Simulation summary

Calculations on the reaction SiH2* → SiH* + H* (decomposition of an adsorbed fragment; the group's H moves to a surface Si atom that is bonded to its site) bridging neighbouring atoms of two dimers in one row (Si and Si) on otherwise adsorbate-free Si(001)-2×1 at +3.0% in-plane strain (surface supercell of 2.51 nm²) with r2SCAN+rVV10 (remark: a bare dimer is flat rather than buckled in some state; on this stretched face a flat dimer may be lower; the reference surface isn't in its lowest form) yield a H-Si distance at the transition state (a bond that the reaction forms) of 1.72 Å, a Si-H distance at the transition state (a bond that the reaction breaks) of 1.81 Å and a lower bound on the transition state's imaginary frequency of 667 cm-1.

Calculations on an In atom (with a share of the trapped electrons; neighbours O at 2.12, 2.15, 2.18 and 2.62 Å; nearest metal In at 2.72 Å; 2.85 Å from the defect) at interstitial H (charge -1; as a hydroxyl; nearest metals Ga at 2.4 Å, In at 2.5 Å, In at 2.8 Å, Ga at 2.9 Å and Ga at 3.0 Å) in a-In-Ga-O (cation ratio In:Ga = 1:2) with r2SCAN ΔSCF (remark: not checked against measurements; a learned potential made the glass; it may ionize in a larger cell; metals trap two of the electrons, and in HSE06 such forms are almost never as stable as charge +1; without the cell's charged background, about 0.2 eV higher per unit of positive charge) yield a core-level In 3d binding-energy shift (relative to its element's mean in the defect-free film) of -0.81 eV.